Computed values

With LDA, we obtain for the (10-10) surface of NaGeP (space group P63mc) (12.5 Å film) (remark: doubtful: it includes the strain energy of another functional's geometry) a surface energy per unit area of 0.98 J/m².

Calculations on Ta9AsTe17 (space group Cm) with r2SCAN+D3(BJ) yield an a-axis lattice constant of 15.07 Å, a cell parameter along the b axis of 10.88 Å and a lattice parameter c of 9.401 Å.

Calculations on a sheet of TeSe2 (space group C2) (2-layer) with r2SCAN+D3(BJ) yield a direction-averaged hole mass mh (harmonic mean) of 0.488 m_0.

With v2-sregTM, we obtain for PdHg(001) surface (space group P2_13) (13.0 Å thick film) a density of states N(E) averaged over approximately EF ± 0.2 eV of 0.305 states/eV per atom.

Calculations on Sr4O3F2(110) surface (space group C2/m) (10.2 Å thick film) with r2SCAN yield a mean nearest-neighbour (NN) spacing of 2.346 Å, a geometric slab thickness excluding atomic radii of 9.725 Å and a minimum distance between any two atoms of 2.166 Å.

With MS-PBEl, we obtain for Ag2V3S6Se (space group P-62m) (remark: doubtful: it includes the strain energy of another functional's geometry) an E_form of -0.63 eV per atom.

Calculations on Hf_Zr (site 1 of 3) in Zr10Si7 (space group P-31m) (site fraction 1/30) with HSE06 yield a density of states N(E) averaged over approximately EF ± 0.4 eV of 0.444 states/eV per atom.

With TM, we obtain for the (100) surface of Cu4Al (space group P21/m) (8.4 Å film) a work function Φ of 4.30 eV.

Calculations on Fe_Ir (13-fold site) in Ti2Ir6B (space group P4/mmm) (site fraction 1/24) with r2SCAN+rVV10 yield a density of states N(E) averaged over approximately EF ± 0.4 eV of 0.357 states/eV per atom, an electron spin polarization in an energy window around EF of -1.43 %, a net spin magnetisation per cell of 1.451 Bohr magnetons and a largest local spin magnetic moment μ_spin of 2.140 Bohr magnetons.

Calculations on the (001) surface of Ti8Al (space group I4/mmm) (3.9 Å film) with r2SCAN yield a work function Φ of 3.70 eV.

With HSE06, we obtain for the (10-10) surface of Mg2Eu (space group P63/mmc) (16.2 Å film) (remark: doubtful: it includes the strain energy of another functional's geometry) a surface energy per unit area of 0.59 J/m².

With PBEsol, we obtain for YPt2Ge (space group Pnma) a calculated band gap of 0.00 eV.

Calculations on HfZrPtAu (space group P4mm) with HSE06 yield a calculated band gap of 0.00 eV.

Calculations on the (110) surface of AgAlTe2 (space group Pmn21) (7.9 Å film) with r2SCAN yield an E_vac − E_CBM of 4.02 eV.

Calculations on Se_P (next to 2 Al and 2 In) in In4Al2N3P3 (space group Cm) (site fraction 1/9) with r2SCAN yield a density of states N(E) averaged over approximately EF ± 0.4 eV of 0.070 states/eV per atom.

With r2SCAN+rVV10, we obtain for orthorhombic perovskite ZnGeO3 a calculated Eg (direct) of 2.823 eV.

With PBEsol, we obtain for RuPt(11-20) surface (space group P-6m2) (5.5 Å thick film) a surface energy per unit area of 2.76 J/m².

Calculations on Te_Ag^{×} in Ag2HgSnTe4 (space group I-42m) (pure-element reservoirs, 32-atom supercell) with r2SCAN+D3(BJ)-ATM+SOC (remark: doubtful: it includes the strain energy of another functional's geometry) yield a defect formation enthalpy ΔHf of 1.24 eV.

With TASK, we obtain for Cl_Br in Tl5Te2Br (space group I4/mcm) (site fraction 1/4) a calculated max. energy gap near EF of 1.243 eV and a calculated energy separation between the highest filled and lowest empty states of 1.243 eV.

With r2SCAN, we obtain for Na2CdSnTe4 (space group I-4) a calculated max. energy gap near EF of 1.554 eV and a calculated energy separation between the highest filled and lowest empty states of 1.554 eV.

With HSE06+D3, we obtain for ordered W0.5Mo0.5S1.5Se0.5 (space group Pmn2_1) an a-axis lattice constant of 3.172 Å, a cell parameter along the b axis of 5.488 Å, a lattice parameter c of 12.70 Å, a calculated density of 6.833 g/cm^3, a mean nearest-neighbour (NN) spacing of 2.403 Å and a mean interlayer distance of 6.352 Å.

With HSE06, we obtain for V9W(010) surface (space group P2_1/m) (8.4 Å thick film) a work function Φ of 4.96 eV.

With PET-OMat-S (machine-learned potential), we obtain for a neutral Sr vacancy in SrPt2GaGe (space group P4/nmm) (30-atom cell, from the pure elements) a defect formation enthalpy ΔHf of 2.97 eV.

Calculations on Ti10BC5Si4 (space group P2/m) with PET-MAD-S 1.6 (machine-learned potential) yield a S-wave velocity of the polycrystalline material of 5.140 km s⁻¹ and a Debye temperature derived from elastic moduli of 727.2 K.

With OFR2, we obtain for the (110) surface of Pd2GeSi (space group P4mm) (14.5 Å film) a density of states N(E) averaged over approximately EF ± 0.2 eV of 0.239 states/eV per atom.

As measured, undoped Ga2S3 (Cc) has a band gap of 2.8 eV. Calculations on Ta_Ga (site 2 of 2) in monoclinic Ga2S3 (space group Cc) (site fraction 1/12) with HSE06 yield a calculated max. energy gap near EF of 1.318 eV, a calculated energy separation between the highest filled and lowest empty states of 1.249 eV, a net spin magnetisation per cell of 2 Bohr magnetons and a largest local spin magnetic moment μ_spin of 0.952 Bohr magnetons.

Calculations on Te_Cl in K4AuCl3 (space group Pm-3m) (site fraction 1/12) with TASK yield a net spin magnetisation per cell of 1 Bohr magnetons and a largest local spin magnetic moment μ_spin of 0.465 Bohr magnetons.

With r2SCAN, we obtain for Nb_Mo in TaMoAs2 (space group P-3m1) (site fraction 1/9) a density of states N(E) averaged over approximately EF ± 0.4 eV of 0.413 states/eV per atom.

With r2SCAN, we obtain for WMn2Si(110) surface (space group Fm-3m) (6.1 Å thick film) (remark: doubtful: it includes the strain energy of another functional's geometry) a surface energy per unit area of 2.55 J/m².

Calculations on Cs_K in KBrF4 (space group I4/mcm) (site fraction 1/4) with r2SCAN+D4 yield a calculated max. energy gap near EF of 3.811 eV and a calculated energy separation between the highest filled and lowest empty states of 3.811 eV.

With r2SCAN, we obtain for a (001) film of LaCuIn2 (film thickness ~11 Å, plane indexed on the ordered lattice, Ga replacing the outermost In atoms) a work function Φ of 3.97 eV.

Calculations on WMn2Ga(110) surface (space group Fm-3m) (4.1 Å thick film) with HSE06 (remark: doubtful: the cells may be in different spin or electronic states, so their differences needn't come from the stated change) yield a density of states N(E) averaged over approximately EF ± 0.2 eV of 0.348 states/eV per atom, an electron spin polarization in an energy window around EF of -68.26 % and a largest local spin magnetic moment μ_spin of 3.470 Bohr magnetons.